First-principles data

1. Nb2WMo (Pmm2), +2% equibiaxial strain in (001): MACE-MPA-0 (machine-learned potential) V/N 17.2 Å³/atom
2. VMn2Si12 (C2/c): PBE V/N 14.1 Å³/atom
3. PbGe5 (P21), +2% biaxial strain in the (001) plane: PBE V/N 24.8 Å³/atom
4. PtCoSTe (R3m): rev-vdW-DF2 V/N 20.2 Å³/atom
5. Mg2STe (P3m1), -2% equibiaxial strain in (11-20): PBE V/N 28.4 Å³/atom
6. HfZrNb2O8 (P2/m): PBE V/N 10.7 Å³/atom
7. ZrWMo2N4 (P-3m1), -2.4% biaxial strain in the (0001) plane: PET-OMat-S (machine-learned potential) V/N 10.2 Å³/atom
8. Ta3As5 (Pmmm), under 12 GPa pressure: PET-MAD-S 1.6 (machine-learned potential) V/N 15.8 Å³/atom
9. GeSi2N4 (R3m): PET-MAD-S 1.6 (machine-learned potential) V/N 8.7 Å³/atom
10. Al2NP (R3m), +1% [1-100] uniaxial strain: r2SCAN V/N 15.1 Å³/atom
11. ScGaO3 (Pnma), +1.5% [001] uniaxial strain: PET-MAD-S 1.6 (machine-learned potential) V/N 10.1 Å³/atom
12. Zr2TiSiO8 (Cmmm), -1% uniaxial strain along [100]: r2SCAN V/N 10.9 Å³/atom